Task: estimate the PET-OMat-S (machine-learned potential) result for Cd5ZnSTe5 [Pmm2].
Answer: bulk modulus 38 GPa

Q: What does LDA give for LiCu3 [Pm-3m]?
A: The computed band gap is 0.00 eV.

Task: estimate the HSEsol+SOC result for PbGeSi [P-3m1].
Answer: computed band gap 0.00 eV

Task: estimate the MACE-MPA-0 (machine-learned potential) result for WPt5 [P4/mmm].
Answer: elastic constant C44 72.87 GPa, Poisson's ratio (Hill average) 0.374, longitudinal speed of sound in a polycrystal 4.179 km/s, transverse speed of sound in a polycrystal 1.876 km/s and elastic Debye temperature 251.5 K

Q: What does r2SCAN give for V2MnSn5Si [C2]?
A: The net moment is 0.66 μB/atom.

Task: estimate the AM05 result for galena (lead monosulfide) [Fm-3m] (-0.5% (110) biaxial strain).
Answer: lowest optical phonon at the zone centre (negative if imaginary) 84.17 cm⁻¹

Q: What does r2SCAN give for ScCu2O4 [I41/a]?
A: The volume is 9.9 Å³/atom.

Q: What does rVV10 give for CoC4N2H4Br2 [Cmmm] (on the lattice of CoC4N2H4Cl2)?
A: The net moment is 0.08 μB/atom.

Task: estimate the LDA (VWN) result for FeCo2Pt5Ni2 [P2/m].
Answer: density of states within about 0.2 eV of the Fermi level 1.143 states/eV per atom, spin polarisation near the Fermi level -49.37 % and largest spin moment on one atom 2.873 μB

Q: What does HSE06 give for LiTiCoSn [F-43m]?
A: The bulk modulus is 137 GPa.

Task: estimate the PBEsol+D3(BJ) result for C9H7P3 [P-1] (+2% (001) biaxial strain).
Answer: computed smallest direct gap 1.305 eV

Q: What does PET-OMAD-S (machine-learned potential) give for Mg2Ti4CN [P-3m1] (-1% uniaxial strain along [0001])?
A: The volume is 14.5 Å³/atom.

Q: What does PBEsol give for Y8C2BiAs3 [Amm2] (remark: without LO-TO splitting)?
A: The top optical phonon is 565 cm-1.

Task: estimate the AM05 result for V6WFe [Amm2] (+0.5% (001) biaxial strain).
Answer: density of states within about 0.2 eV of the Fermi level 1.069 states/eV per atom

Q: What does r2SCAN give for Cd3BeS2Te2 [Pm] (+0.75% (001) biaxial strain)?
A: The mean electron mass is 0.16 m_e.

Task: estimate the LDA result for Y3ScO6 [R-3].
Answer: computed band gap 4.49 eV

Task: estimate the r2SCAN result for vacancy-ordered double perovskite Rb2SeBr6 [Fm-3m] (-2.4% uniaxial strain along [111]) (remark: doubtful).
Answer: mean electron mass 0.38 m_e

Task: estimate the LDA result for ZrMoSi2C4 [P3m1].
Answer: volume 12.2 Å³/atom

Q: What does EAM (force field) give for Co2PtCu2 [R-3m]?
A: The shear modulus (Hill average) is 46.66 GPa, the Young's modulus (Hill average) is 127.0 GPa, the elastic constant C11 is 231.5 GPa, the elastic constant C12 is 120.3 GPa, the elastic constant C13 is 101.0 GPa and the elastic constant C33 is 257.6 GPa.

Task: estimate the MACE-MPA-0 (machine-learned potential) result for Rb2MgMnF6 [P4/mmm] (+1% biaxial strain in the (001) plane) (remark: not the ground state).
Answer: volume 15.5 Å³/atom

Task: estimate the revTPSS result for MnAg9Au2 [P4/mmm].
Answer: volume 16.6 Å³/atom

Q: What does r2SCAN give for MgTa2S4 [Imm2] (external pressure of 4 GPa)?
A: The volume is 17.6 Å³/atom.

Task: estimate the PBEsol result for Cd2GeSiAs4 [P1].
Answer: energy of formation 0.01 eV/atom

Q: What does PET-OMAD-S (machine-learned potential) give for Nb2MoWSe10 [P-4m2]?
A: The volume is 27.9 Å³/atom.

Task: estimate the rev-vdW-DF2 result for Cu4Sb4Se3STe4 [Pm] ((001) plane strained biaxially by -3%, remaining dimensions unchanged).
Answer: mean electron mass 0.19 m_e

Task: estimate the optB88-vdW result for chalcopyrite copper gallium ditelluride [I-42d] (+1.5% [100] uniaxial strain).
Answer: mean electron mass 0.04 m_e

Q: What does r2SCAN+rVV10 give for SbAs [Pmma] (Pmma order with 33% unlike pairs) (remark: doubtful: it includes the strain energy of another functional's geometry)?
A: The energy relative to the Imm2 order is 77.49 meV/atom.

Q: What does AM05+SOC give for CsMnF6 [R-3m] (on the lattice of CsReF6)?
A: The net moment is 0.25 μB/atom.

Q: What does GLLB-SC give for Y2CBrCl [Cm] (R3m-ordered)?
A: The computed band gap is 2.19 eV.

Task: estimate the r2SCAN result for MgHg3S2Se2 [R3m].
Answer: volume 27.0 Å³/atom

Q: What does MACE-MPA-0 (machine-learned potential) give for UIrSb [F-43m]?
A: The bulk modulus is 142 GPa.

Q: What does HSE12s give for InBiSSe2 [P3m1]?
A: The computed band gap is 1.29 eV.